DFT results

| Formula | Space group | Theory | Remark | Result |
|---|---|---|---|---|
| Rb₂Na₄Ag₂SO₃ | Pm, #6 | r2SCAN+D3(BJ) | doubtful | directionally averaged hole effective mass (harmonic mean) 2.023 m_e |
| CuIn3P2S2 | P-4m2 | AK13 | - | directionally averaged hole effective mass (harmonic mean) 0.617 m_e |
| Na2CdZn3AlGaTe8 | P1 | optPBE-vdW | - | directionally averaged hole effective mass (harmonic mean) 0.326 m_e |
| Na₃Ag₂F₄Br | Cm, #8 | HSE06 hybrid DFT | doubtful | directionally averaged hole effective mass (harmonic mean) 2.569 m_e |
| CsKRbLaI6 | R3 | r2SCAN meta-GGA | doubtful | directionally averaged hole effective mass (harmonic mean) 5.342 m_e |
| K₄Ca₂Cd₂BiSb₃ | Fmm2, #42 | HISS | doubtful | directionally averaged hole effective mass (harmonic mean) 0.349 m_e |
| Na₂AgP | Cmcm, #63 | rev-vdW-DF2 | - | directionally averaged hole effective mass (harmonic mean) 0.477 m_e |
| Te4Sb3AsBr4 | Cm | rVV10 | - | directionally averaged hole effective mass (harmonic mean) 0.769 m_e; shear modulus (VRH average) 11.10 GPa; VRH-averaged elastic modulus E 28.79 GPa; Poisson's ratio (Voigt–Reuss–Hill average) 0.296 |
| In₄SnO₈ | C2/m, #12 | DFT (PBEsol) | doubtful | directionally averaged hole effective mass (harmonic mean) 2.925 m_e |
| Zn₆S₃SeTe₂ | P3m1, #156 | r2SCAN+rVV10 | - | directionally averaged hole effective mass (harmonic mean) 0.316 m_e |
| BaSr₃Sb₂O | I4mm, #107 | v2-sregTM | - | directionally averaged hole effective mass (harmonic mean) 0.280 m_e |
| BaV₂PdO₈ | P3̄, #147 | DFT (PBEsol) | - | directionally averaged hole effective mass (harmonic mean) 2.375 m_e; shear modulus (VRH average) 31.04 GPa; VRH-averaged elastic modulus E 73.93 GPa; single-crystal elastic constant C11 70.34 GPa; single-crystal elastic constant C12 9.43 GPa |
| Cs₄HCl₂Br | P2/m, #10 | r2SCAN meta-GGA | doubtful | directionally averaged hole effective mass (harmonic mean) 4.889 m_e |
| RbCsNa2SeS | Imm2 | r2SCAN meta-GGA | - | directionally averaged hole effective mass (harmonic mean) 1.274 m_e |
| Ag₃TaS₃Te | R3m, #160 | rev-vdW-DF2 | - | directionally averaged hole effective mass (harmonic mean) 0.690 m_e |
| ordered LuIn₀.₅Ga₀.₅N₂ | Amm2, #38 | DFT (PBEsol) | doubtful | directionally averaged hole effective mass (harmonic mean) 1.162 m_e |